First-principles data

crystal & space group & system & theory & remark & result \\
\hline
C1 Ge1 Si3 Sn1 & P1 & - & DFT-r2SCAN & - & hole effective mass (harmonic mean over directions) 0.250 m_e \\
Cd1 Mg3 S8 Zn4 & Pm & - & DFT (LDA) & - & hole effective mass (harmonic mean over directions) 0.543 m_e; ΔE_mix vs. Pm Mg3Zn5S8 and Pm Mg3Cd5S8 5.024 meV/atom \\
WMoS3Se & Cm & - & DFT (LDA) & - & hole effective mass (harmonic mean over directions) 0.750 m_e \\
Mo1 S2 Se2 W1 & Cm & 2D sheet, 1L nanosheet & PBE+D3(BJ) & - & hole effective mass (harmonic mean over directions) 0.527 m_e \\
Mg2 O8 Si1 Sn1 Zn2 & Imm2 & - & DFT-PBEsol & doubtful & hole effective mass (harmonic mean over directions) 2.132 m_e \\
Cd2PI & R3m & - & DFT-r2SCAN & - & hole effective mass (harmonic mean over directions) 0.175 m_e \\
Hf1 S4 Se4 Sn3 & Pm & - & DFT-PBE & doubtful: the gap is so narrow that the bands may be inverted & hole effective mass (harmonic mean over directions) 0.500 m_e \\
Br1 Cl5 Cs2 Ge1 Sn1 & Pmmm & - & PBE+D3 & - & hole effective mass (harmonic mean over directions) 0.092 m_e \\